[r²SCAN+rVV10] Y₃RuSb₆ in P1: density = 6.65 g/cm³, energy above competing phases = 82 meV/atom, cohesive energy = 4.50 eV/atom, states at Fermi level = 0.19 per eV per atom
[r²SCAN+rVV10] Sb2SiSe7 in P1: theoretical least direct gap = 0.77 eV
[the learned potential PET-MAD, at its own relaxed structure and not DFT's] Y₂HfTe₅ in P1̄: volume in a learned potential, at its own relaxed structure = 34.67 Å³ per atom, formation energy in a learned potential, at its own relaxed structures = -1.413 eV per atom, energy above rivals in a learned potential, at its own relaxed structures = 38 meV per atom
[r2SCAN] Cu₅RuO₄ in C2/m (remark: the magnetic order is undecided): largest atomic moment = 1.04 μB, magnetisation = 0.00 T, size of the spin polarisation at Fermi level = 0.00 %, lead of parallel spins over the best other order = -47 meV per magnetic atom
[r²SCAN+rVV10] Th3IrH4O4 in P4/mbm: theoretical band gap = 0.00 eV
[r²SCAN+rVV10] TiO(NO₃)₂ (titanium oxynitrate) in Cmc2₁: formation energy = -1.13 eV per atom
[r²SCAN+rVV10] PtCu2P2 in Pc: magnetic moment = 0.00 μB per atom
[r2SCAN] K2CaSc2Te5 in R3m: density = 4.26 g/cm³, energy above competing phases = 50 meV/atom, cohesive energy = 3.84 eV/atom
[r²SCAN+rVV10] LaThC in P4/nmm: formation energy = -0.27 eV per atom
[r2SCAN] NaNO₃ (nitrate of soda) in P4₃32: magnetic moment = 0.00 μB per atom
[r2SCAN] Nb₂CrZnB₄ in Pmmm: density = 6.92 g/cm³, energy above competing phases = 170 meV/atom, cohesive energy = 5.77 eV/atom, states at Fermi level = 0.38 per eV per atom
[r²SCAN+rVV10] Cu₆InP₃ in P3m1: density = 6.44 g/cm³, energy above competing phases = 42 meV/atom, cohesive energy = 3.91 eV/atom, states at Fermi level = 0.29 per eV per atom
[HSE06] PbY₂ZrO₆ in C2: theoretical least direct gap = 3.86 eV, theoretical band gap with spin-orbit coupling = 3.50 eV
[r2SCAN] Mg₃N₂ (trimagnesium dinitride) in R3̄c: formation energy = -0.87 eV per atom; vs expt.: Mg3N2 (Ia-3): formation enthalpy = -110.7 kcal/mol, or -0.9601 eV/atom (from heat of explosion of lead azide-metal powder mixtures, explosion calorimetry)
[r2SCAN] Ti₁₃Mn₅Cu₆O₄ in R3̄m: magnetic moment = 0.09 μB per atom
[PBEsol+DMFT at 600 K with a fixed double counting, paramagnetic] Ti2Nb3Te4 in C2/m, double counting: fixed, bands: pbesol, kelvin: 600: paramagnet's gap by DMFT = 0.0 eV, mass enhancement by DMFT = 1.20, electronic heat capacity coefficient γ by DMFT, per formula unit = 13.0 mJ/(mol K²), paramagnet's largest lasting local moment along one axis by DMFT = 0.18 μB, largest instantaneous local moment along one axis by DMFT = 1.75 μB
[r²SCAN+rVV10] MnCuZnP₂ in Cm: density = 5.26 g/cm³, energy above competing phases = 85 meV/atom, cohesive energy = 3.55 eV/atom, states at Fermi level = 0.19 per eV per atom
[G0W0 with the Bethe-Salpeter equation (from r²SCAN)] Na₄CaCd₃Zr₂O₁₀ in C2/m: energy of the lowest direct exciton by G0W0 and the Bethe-Salpeter equation = 3.93 eV
[r2SCAN] Ba₃IrO₅ in P42₁2: magnetic moment = 0.00 μB per atom
[r2SCAN] Rb₈Ba₆Lu₆PdTe₇O₄₂ in R3̄: shear modulus = 91 GPa, Young's modulus = 223 GPa
[r2SCAN] Zr₂SiO₆ in P1̄: density = 5.45 g/cm³, energy above competing phases = 69 meV/atom, cohesive energy = 7.14 eV/atom
[r2SCAN] Na3Fe2IrAs3 in Pmmn, (001) surface: work function = 2.09 eV
[r²SCANh] Na₂Pa₂Ta₂O₁₁ in C2/c: theoretical least direct gap = 4.41 eV, theoretical band gap with spin-orbit coupling = 4.11 eV, density = 7.28 g/cm³, energy above competing phases = 77 meV/atom
[DFT (HSE06)] InMoO₃ in R3̄, start: HSE06: band gap of the HSE06 run from which G0W0 starts = 1.91 eV
[r2SCAN] NaFeAlH₆ in F4̄3m: mass that it can give off as H2 = 5.41 %
[HSE06+D3] spinel FeV₂O₄: formation energy = -2.45 eV per atom
[HSE06] Hf₂ON₂ in P1: theoretical least direct gap = 3.29 eV, density = 10.48 g/cm³, energy above competing phases = 8 meV/atom
[r2SCAN] Ca₃Zr₄As₃ in P2₁/m: largest atomic moment = 0.42 μB, magnetisation = 0.00 T, size of the spin polarisation at Fermi level = 0.00 %, lead of parallel spins over the best other order = -15 meV per magnetic atom
[r²SCAN+rVV10] Sb₂SiS₆ in P4̄: theoretical excess of a free layer's least direct gap over its band gap = 0.05 eV, depth of a free layer's highest filled level below the vacuum's = 6.36 eV, step in the vacuum level across a free layer = 0.00 eV, theoretical excess of a free layer's band gap over the crystal's = 0.54 eV, net moment of a free layer = 0 μB per nm²
[r²SCAN+rVV10] TiWS₄ in P3m1, NSP calculation: volume = 18.8 Å³ per atom
[r2SCAN] BaKr₂F₆(111) surface in C2/m (remark: perhaps lowered by a distortion): surface energy = 0.16 J/m²
[r2SCAN] Ce₂MnN₃ in Immm: largest atomic moment = 2.58 μB, magnetisation = 0.00 T, size of the spin polarisation at Fermi level = 0.00 %, lead of parallel spins over the best other order = -124 meV per magnetic atom